{"formula": "InS3Sb3Se3", "sg": "R3m", "xc": "r2SCAN+D4", "conduction-band effective mass [mₑ]": 0.19}
{"formula": "Na3NbSe4", "sg": "I-43m", "xc": "PBEsol", "conduction-band effective mass [mₑ]": 0.91}
{"formula": "ordered ScGa0.5Al0.5O3", "sg": "Cm", "case": "+0.75% strain applied along the [100] axis", "xc": "optB88-vdW", "conduction-band effective mass [mₑ]": 0.61}
{"formula": "anosovite-type tantalum(V) nitride", "case": "(001) biaxial strain, ε = -2.4%", "xc": "LDA", "conduction-band effective mass [mₑ]": 0.34}
{"formula": "HfLa2O6Zn", "sg": "Fm-3m", "xc": "LDA", "conduction-band effective mass [mₑ]": 0.67}
{"formula": "YScInN3", "sg": "Cmcm", "xc": "PBEsol", "remark": "doubtful", "conduction-band effective mass [mₑ]": 0.27}
{"formula": "ordered Ga0.8In0.2N", "sg": "R-3m", "xc": "PBEsol", "conduction-band effective mass [mₑ]": 0.23}
{"formula": "MoW3S8", "sg": "Imm2", "case": "-1% biaxial strain in the (010) plane", "xc": "GFN1-xTB (tight binding)", "remark": "doubtful", "conduction-band effective mass [mₑ]": 1.40}
{"formula": "chalcopyrite cadmium germanium phosphide", "xc": "PBE", "conduction-band effective mass [mₑ]": 0.08}
{"formula": "tantalum(V) oxide (Ta2O5)", "sg": "Cmmm", "case": "(100) biaxial strain, ε = +1%", "xc": "r2SCAN+rVV10", "remark": "doubtful", "conduction-band effective mass [mₑ]": 0.43}
{"formula": "HfMgO7Si2", "sg": "C2", "case": "+3% strain applied along the [010] axis", "xc": "LAK", "conduction-band effective mass [mₑ]": 0.68}
{"formula": "ordered GeS0.5Se0.5", "case": "free-standing 2D crystal, strained -1% along both in-plane axes", "xc": "PBEsol", "remark": "doubtful", "conduction-band effective mass [mₑ]": 0.18}